r2SCAN run on CaYPS (space group Pmmn) finished: density = 3.44 g/cm³, energy above competing phases = 54 meV/atom, cohesive energy = 5.25 eV/atom
r²SCAN+rVV10 run on K2PtP2 (space group Cmcm) finished: density = 4.33 g/cm³, cohesive energy = 3.64 eV/atom